Au2SrSe4 (space group I4_1/a, tetragonal), neutral selenium antisite on the gold site, 28-atom simulation cell, with respect to the elemental phases by DFT (LDA) -> defect formation energy 1.0 eV
gamma-brass Cd8Au5, neutral gold self-interstitial, 26-atom cell, Cd-rich growth conditions by DFT-PBE (remark: doubtful) -> defect formation energy 0.5 eV
AlBNP (space group R3m, rhombohedral), neutral phosphorus self-interstitial, 28-atom simulation cell, with respect to the elemental phases by optB88-vdW (remark: doubtful: it includes the strain energy of another functional's geometry) -> defect formation energy 6.6 eV
Al2Mg3N4 (space group C2/c, monoclinic), neutral aluminum antisite on the magnesium site (6-fold site), 36-atom simulation cell, with respect to the elemental phases by vdW-DF-C09 (remark: doubtful: it includes the strain energy of another functional's geometry) -> defect formation energy 2.2 eV
Al3Ga2InP6 (space group Cm, monoclinic), neutral phosphorus vacancy (site 1 of 6), 36-atom simulation cell, with respect to the elemental phases by MACE-MPA-0 (machine-learned potential) -> defect formation energy 1.9 eV
Sb2SSeI2 (space group Pmn21), neutral S vacancy, 24-atom cell, from the pure elements by PBE+D3(BJ) -> defect formation energy 1.6 eV
TiNiCdTe4, neutral cadmium antisite on the tellurium site (next to 3 Ni and 3 Ti) in a sheet, 28-atom simulation cell, with respect to the elemental phases by PET-OMat-S (machine-learned potential) -> defect formation energy 1.1 eV
ZnAl2Se4 (space group I-4), neutral Zn vacancy, 35-atom cell, from the pure elements by DFT (LDA) (remark: doubtful: it includes the strain energy of another functional's geometry) -> defect formation energy 3.5 eV
Ru3WO8 (space group P2/m, monoclinic), neutral carbon interstitial defect, 24-atom simulation cell, with respect to the elemental phases by AM05 (remark: doubtful: it includes the strain energy of another functional's geometry) -> defect formation energy 3.0 eV
NiCoSi2 (space group Pmc2_1, orthorhombic), neutral silicon vacancy (next to 4 Co, 2 Ni and 2 Si), 32-atom simulation cell, with respect to the elemental phases by PET-OMat-S (machine-learned potential) -> defect formation energy 2.7 eV
Ru3PbO8 (space group Cmmm, orthorhombic), neutral oxygen self-interstitial, 24-atom simulation cell, with respect to the elemental phases by MACE-MPA-0 (machine-learned potential) -> defect formation energy 1.0 eV
GaAlNb6 (space group Pm-3, cubic), neutral aluminum vacancy, 32-atom simulation cell, with respect to the elemental phases by PET-OMAD-S (machine-learned potential) -> defect formation energy 3.3 eV
GeSi2 (space group P3m1, trigonal), neutral germanium vacancy (next to 4 Ge), 48-atom cell, Ge-rich growth conditions by PET-MAD-S 1.6 (machine-learned potential) -> defect formation energy 2.7 eV
Zn3MgO4 (space group P3m1, trigonal), neutral oxygen vacancy (site 2 of 4), 32-atom simulation cell, with respect to the elemental phases by MACE-MPA-0 (machine-learned potential) -> defect formation energy 4.9 eV
Nb2YLaO8 (space group C2, monoclinic), neutral niobium vacancy (site 2 of 2), 24-atom simulation cell, with respect to the elemental phases by DFT-r2SCAN -> defect formation energy 13.9 eV
α-B (space group R-3m), neutral B vacancy (7-fold site), 48-atom cell, from the pure elements by SevenNet-l3i5+D3(BJ) (machine-learned potential) -> defect formation energy 2.2 eV